DFT results

## CrHf2N3 (Immm, No. 71), (010) slab, 8.9 Å film
r²SCAN results
mean nearest-neighbour (NN) spacing: 2.143 Å
film thickness measured between the outermost atomic centers: 6.909 Å
shortest interatomic distance: 2.072 Å

## CuAgLaGe2 (I-4m2, No. 119), (100) slab, 4.3 Å film
r²SCAN results
mean nearest-neighbour (NN) spacing: 2.599 Å
film thickness measured between the outermost atomic centers: 3.142 Å
shortest interatomic distance: 2.415 Å

## KCN6O2 (P-1, No. 2), (010) slab, 12.1 Å film
HSE06 results
mean nearest-neighbour (NN) spacing: 1.433 Å
film thickness measured between the outermost atomic centers: 10.49 Å
shortest interatomic distance: 1.224 Å

## Cd3SSe2 (Cc, No. 9), (010) slab, 6.4 Å film
HSE06 results
mean nearest-neighbour (NN) spacing: 2.526 Å
film thickness measured between the outermost atomic centers: 4.731 Å
shortest interatomic distance: 2.470 Å

## Na4SnSe4 (P-421c), (001) surface, 10.9 Å film
PBEsol results
mean nearest-neighbour (NN) spacing: 2.700 Å
film thickness measured between the outermost atomic centers: 10.01 Å
shortest interatomic distance: 2.520 Å

## La3AuAl3Si2 (P-62m), (10-10) surface, 12.5 Å film
r²SCAN results
mean nearest-neighbour (NN) spacing: 2.778 Å
film thickness measured between the outermost atomic centers: 11.72 Å
shortest interatomic distance: 2.534 Å

## MoW2Ta (F-43m, No. 216), (110) slab, 4.5 Å film
r²SCAN results
mean nearest-neighbour (NN) spacing: 2.606 Å
film thickness measured between the outermost atomic centers: 2.338 Å
shortest interatomic distance: 2.575 Å

## K2MnGeF6 (R-3), (10-10) surface, 7.0 Å film
PBEsol results
mean nearest-neighbour (NN) spacing: 2.038 Å
film thickness measured between the outermost atomic centers: 6.603 Å
shortest interatomic distance: 1.853 Å

## CoFe5Hf6 (Immm, No. 71), (001) slab, 6.6 Å film
PBEsol results
mean nearest-neighbour (NN) spacing: 2.620 Å
film thickness measured between the outermost atomic centers: 4.450 Å
shortest interatomic distance: 2.549 Å

## Ti3Te4, (110)-oriented slab, about 7 Å thick, with S for the outermost Te
PBEsol results
mean nearest-neighbour (NN) spacing: 2.495 Å
height difference Δz between the highest and lowest atoms: 5.780 Å
nearest-neighbour separation between a substitutional atom and the host film: 2.348 Å

## Fe4Co (P-3m1), (10-10) surface, 4.2 Å film
PBEsol results
remark: doubtful
mean nearest-neighbour (NN) spacing: 2.363 Å
film thickness measured between the outermost atomic centers: 3.157 Å
shortest interatomic distance: 2.323 Å

## Y2Mg (Cmcm, No. 63), (001) slab, 8.1 Å film
r²SCAN results
mean nearest-neighbour (NN) spacing: 3.285 Å
film thickness measured between the outermost atomic centers: 5.468 Å
shortest interatomic distance: 3.230 Å

## Pt2NbMg (P4/mmm, No. 123), (110) slab, 6.1 Å film
r²SCAN results
mean nearest-neighbour (NN) spacing: 2.756 Å
film thickness measured between the outermost atomic centers: 4.683 Å
shortest interatomic distance: 2.716 Å

## Cr2CoSe4 (C2/m, No. 12), (001) slab, 16.3 Å film
PBEsol results
mean nearest-neighbour (NN) spacing: 2.398 Å
film thickness measured between the outermost atomic centers: 15.51 Å
shortest interatomic distance: 2.294 Å

## NiLaGe (P4/nmm, No. 129), (100) slab, 8.4 Å film
r²SCAN results
mean nearest-neighbour (NN) spacing: 2.510 Å
film thickness measured between the outermost atomic centers: 6.606 Å
shortest interatomic distance: 2.370 Å

## Mg2YCu2Ge2 (R-3m), (11-20) surface, 6.3 Å film
r²SCAN results
remark: doubtful: the cells may differ in a second way, such as a distortion that only some of them made, so their differences needn't come from the stated change
mean nearest-neighbour (NN) spacing: 2.597 Å
shortest interatomic distance: 2.413 Å

## V2O3 (C2/m), (001) surface, 12.9 Å film
r²SCAN results
mean nearest-neighbour (NN) spacing: 1.920 Å
film thickness measured between the outermost atomic centers: 11.02 Å
shortest interatomic distance: 1.856 Å

## In3GaNAs3 (Cm), (010) surface, 8.1 Å film
r²SCAN results
mean nearest-neighbour (NN) spacing: 2.288 Å
film thickness measured between the outermost atomic centers: 7.250 Å
shortest interatomic distance: 1.860 Å

## TlAgI2 (I4/mcm, No. 140), (100) slab, 4.1 Å film
HSE06 results
mean nearest-neighbour (NN) spacing: 3.054 Å
film thickness measured between the outermost atomic centers: 2.656 Å
shortest interatomic distance: 2.918 Å

## Rb2CaCl2I2 (I4/mmm), (100) surface, 10.6 Å film
HSE06 results
mean nearest-neighbour (NN) spacing: 3.039 Å
film thickness measured between the outermost atomic centers: 8.328 Å
shortest interatomic distance: 2.660 Å

## InNbZr2 (P4/mmm, No. 123), (110) slab, 12.4 Å film
r²SCAN results
mean nearest-neighbour (NN) spacing: 2.940 Å
film thickness measured between the outermost atomic centers: 10.24 Å
shortest interatomic distance: 2.836 Å

## Zn2MgO3 (Pmn2_1, No. 31), (010) slab, 9.6 Å film
HSE06 results
mean nearest-neighbour (NN) spacing: 1.924 Å
film thickness measured between the outermost atomic centers: 8.034 Å
shortest interatomic distance: 1.864 Å

## IrScBaO6 (P312, No. 149), (11-20) slab, 5.3 Å film
r²SCAN results
mean nearest-neighbour (NN) spacing: 1.888 Å
film thickness measured between the outermost atomic centers: 6.175 Å
shortest interatomic distance: 1.679 Å

## ordered Hf0.25Zr0.75N (P4/mmm, No. 123), (110) slab, 11.4 Å film
r²SCAN results
mean nearest-neighbour (NN) spacing: 2.226 Å
film thickness measured between the outermost atomic centers: 9.380 Å
shortest interatomic distance: 2.139 Å